tetragonal MgSr$_2$Ba in P4/mmm, fixed BaSr$_2$Zn cell / DFT-PBEsol / product of resistivity and electron mean free path in the ab plane 17.88 10⁻¹⁶ Ω m² / product of resistivity and electron mean free path along the c direction 26.86 10⁻¹⁶ Ω m²
YHfZr in P3m1 / BEEF-vdW / product of resistivity and electron mean free path in the ab plane 10.12 10⁻¹⁶ Ω m² / product of resistivity and electron mean free path along the c direction 9.939 10⁻¹⁶ Ω m²
trigonal AuAlBa$_2$ in P3m1, fixed Ba$_2$MgAu cell / DFT-PBEsol / product of resistivity and electron mean free path in the ab plane 19.89 10⁻¹⁶ Ω m² / product of resistivity and electron mean free path along the c direction 33.77 10⁻¹⁶ Ω m²
tetragonal CuPd$_2$Zr in I4/mmm, fixed ZrPd$_2$Au cell / DFT-PBEsol / product of resistivity and electron mean free path in the ab plane 14.09 10⁻¹⁶ Ω m² / product of resistivity and electron mean free path along the c direction 15.03 10⁻¹⁶ Ω m²
hexagonal Zn$_2$La$_2$I in P$\bar{6}$m2 / DFT-PBEsol / product of resistivity and electron mean free path in the ab plane 20.13 10⁻¹⁶ Ω m² / product of resistivity and electron mean free path along the c direction 15.50 10⁻¹⁶ Ω m² / Hill-averaged Poisson ratio 0.250 / longitudinal wave speed c$_L$ in a polycrystal 3.784 km s⁻¹ / S-wave velocity of the polycrystalline material 2.184 km s⁻¹ / Debye temperature (elastic) 240.3 K
tetragonal NiTi$_2$La in P4/mmm, fixed LaSc$_2$Ni cell / DFT-r2SCAN / product of resistivity and electron mean free path in the ab plane 9.235 10⁻¹⁶ Ω m² / product of resistivity and electron mean free path along the c direction 13.25 10⁻¹⁶ Ω m²
tetragonal AlRh$_2$Ti in P4/mmm / DFT-PBEsol / product of resistivity and electron mean free path in the ab plane 8.558 10⁻¹⁶ Ω m²
tetragonal AgMgSc$_4$ in P4/mmm / DFT-PBEsol / product of resistivity and electron mean free path in the ab plane 9.592 10⁻¹⁶ Ω m² / product of resistivity and electron mean free path along the c direction 24.09 10⁻¹⁶ Ω m² / Hill-averaged Poisson ratio 0.318 / longitudinal wave speed c$_L$ in a polycrystal 4.848 km s⁻¹ / S-wave velocity of the polycrystalline material 2.506 km s⁻¹ / Debye temperature (elastic) 297.4 K
trigonal ZrTaC in P3m1 / DFT-r2SCAN / product of resistivity and electron mean free path in the ab plane 8.673 10⁻¹⁶ Ω m² / product of resistivity and electron mean free path along the c direction 8.867 10⁻¹⁶ Ω m²
trigonal AuHfTi in P$\bar{3}$m1 / DFT-PBEsol / product of resistivity and electron mean free path in the ab plane 13.12 10⁻¹⁶ Ω m² / product of resistivity and electron mean free path along the c direction 10.65 10⁻¹⁶ Ω m² / Hill-averaged Poisson ratio 0.390 / longitudinal wave speed c$_L$ in a polycrystal 3.716 km s⁻¹ / S-wave velocity of the polycrystalline material 1.578 km s⁻¹ / Debye temperature (elastic) 204.1 K
Hf2Mo in I4/mmm, on the lattice of Nb2Mo / DFT-PBEsol / product of resistivity and electron mean free path in the ab plane 5.437 10⁻¹⁶ Ω m² / product of resistivity and electron mean free path along the c direction 8.172 10⁻¹⁶ Ω m²
Pd, +1.5% equibiaxial strain in (111), other strain components zero / DFT (LDA) / product of resistivity and electron mean free path in the ab plane 4.330 10⁻¹⁶ Ω m² / product of resistivity and electron mean free path along the c direction 3.848 10⁻¹⁶ Ω m² / strain energy per atom 9.643 meV per atom / mean in-plane normal stress in the tension-positive convention 7.057 GPa